Simulation summary

Formula  Space group  Case  Method  Remark  Trace of the relaxation volume tensor [Å3]  Formation energy sensitivity to equibiaxial tensile strain in the (111) plane, ∂E_form/∂ε [meV/%]  Formation energy change per unit tensile strain under [100] uniaxial stress [meV/%]
fcc Ir  Fm-3m  Cu on Ir's site  GGA-PBEsol  this method missed its lab check  -1.9  68  20